## thortveitite-type O7Sc2Si2, (001) in-plane biaxial strain of -2%
PET-OMat-S+D3(BJ) (machine-learned potential) results
strain energy per atom: 6.774 meV/atom
mean biaxial stress (tension positive): -4.795 GPa

## LaNaO12Sr2Ti4 (space group P-42m, tetragonal), (001) in-plane biaxial strain of +0.8%
PET-OMat-S (machine-learned potential) results
strain energy per atom: 1.392 meV/atom
mean biaxial stress (tension positive): 2.294 GPa

## BrPb2Sb (space group P3m1, trigonal), (0001) in-plane biaxial strain of +0.75%
PET-OMat-S (machine-learned potential) results
strain energy per atom: 0.588 meV/atom
mean biaxial stress (tension positive): 0.296 GPa

## SSeSn (space group P-3m1, trigonal), (0001) in-plane biaxial strain of -1.6%
PET-OMat-S+D3(BJ) (machine-learned potential) results
strain energy per atom: 5.282 meV/atom
mean biaxial stress (tension positive): -2.380 GPa

## wurtzite AlP (space group P63mc), -2% uniaxial strain along [1-100]
PET-OMAD-S (machine-learned potential) results
strain energy per atom: 2.854 meV/atom
applied uniaxial stress (σ > 0 for tension): -2.243 GPa

## CFe3 (space group Pnma, orthorhombic), (100) in-plane biaxial strain of -0.75%
MACE-MPA-0 (machine-learned potential) results
strain energy per atom: 1.173 meV/atom
mean biaxial stress (tension positive): -2.590 GPa

## Ba2O6TiZr (space group P4/mmm, tetragonal), under uniaxial strain of +2% in the [110] direction, other dimensions fixed
PET-MAD-S 1.6 (machine-learned potential) results
strain energy per atom: 5.006 meV/atom
applied uniaxial stress (σ > 0 for tension): 5.666 GPa

## Ag3AsS3 (space group C2/c), -3% uniaxial strain along [001], other dimensions held
r²SCAN results
strain energy per atom: 3.306 meV/atom
applied uniaxial stress (σ > 0 for tension): -1.611 GPa

## Ti2TaNbO8 (space group Pm), +2.4% biaxial strain in the (100) plane, other dimensions held
PBEsol results
strain energy per atom: 17.51 meV/atom
mean biaxial stress (tension positive): 10.45 GPa

## KLiO6Ta2 (space group R3, rhombohedral), (0001) in-plane biaxial strain of -1.5%
PBEsol results
strain energy per atom: 3.456 meV/atom
mean biaxial stress (tension positive): -2.678 GPa

## beta-CsI3Pb, -4.5% (001) biaxial strain, out-of-plane dimension fixed
PBEsol results
strain energy per atom: 27.16 meV/atom
mean biaxial stress (tension positive): -2.358 GPa

## InAlO3 (space group R32), +2.25% uniaxial strain along [1-100]
PET-MAD-S 1.6 (machine-learned potential) results
strain energy per atom: 4.390 meV/atom
applied uniaxial stress (σ > 0 for tension): 5.905 GPa

## InGaAlP3 (space group P3m1), -2% biaxial strain in the (0001) plane
PBE results
remark: doubtful: it includes the strain energy of another functional's geometry
strain energy per atom: 24.93 meV/atom

## O6SnSr2Zr (space group C2/m, monoclinic), (001) in-plane biaxial strain of +1.5%
PBE results
strain energy per atom: 4.718 meV/atom
mean biaxial stress (tension positive): 3.784 GPa

## rhombohedral FNdO, (0001) in-plane biaxial strain of -4.5%
CHGNet 0.3.0 (machine-learned potential) results
strain energy per atom: 36.58 meV/atom
mean biaxial stress (tension positive): -9.179 GPa

## ordered NiGe0.5Si0.5 (space group Pmn21, orthorhombic), under uniaxial strain of +1.5% in the [001] direction, other dimensions fixed
PET-MAD-S 1.6 (machine-learned potential) results
strain energy per atom: 1.666 meV/atom
applied uniaxial stress (σ > 0 for tension): 2.804 GPa

## AgCl2Li (space group R-3m, rhombohedral), +0.8% [1-100] uniaxial strain
PBEsol results
strain energy per atom: 0.081 meV/atom
applied uniaxial stress (σ > 0 for tension): 0.233 GPa

## Se3W (space group P4/ncc, tetragonal), (001) in-plane biaxial strain of -3%
PBE+D3(BJ) results
strain energy per atom: 22.00 meV/atom
mean biaxial stress (tension positive): -4.224 GPa

## ordered Cd0.5Zn0.5O (space group Cm, monoclinic), (001) in-plane biaxial strain of -4.5%
MACE-MPA-0 (machine-learned potential) results
strain energy per atom: 22.70 meV/atom
mean biaxial stress (tension positive): -5.730 GPa

## Se6SnTiZr, atomically thin sheet, both in-plane lattice constants changed by +1.2%
r²SCAN results
strain energy per atom: 2.908 meV/atom
mean in-plane 2D stress (positive = tensile): 0.932 N/m

## Bi4GeSnTe8, atomically thin sheet, both in-plane lattice constants changed by +3.6%
SevenNet-l3i5 (machine-learned potential) results
strain energy per atom: 13.17 meV/atom
mean in-plane 2D stress (positive = tensile): 2.286 N/m

## ordered Sn0.5Ge0.4Si0.1 (space group Cm, monoclinic), under uniaxial strain of +3% in the [010] direction, other dimensions fixed
GFN1-xTB (tight binding) results
strain energy per atom: 7.376 meV/atom
applied uniaxial stress (σ > 0 for tension): 2.699 GPa

## NNaO2 (space group Imm2, orthorhombic), -0.8% [010] uniaxial strain
PBE results
strain energy per atom: 0.148 meV/atom
applied uniaxial stress (σ > 0 for tension): -0.415 GPa

## Pb3MgSnS5 (space group I4mm), +1% biaxial strain in the (100) plane
SevenNet-l3i5 (machine-learned potential) results
strain energy per atom: 1.112 meV/atom
mean biaxial stress (tension positive): 0.687 GPa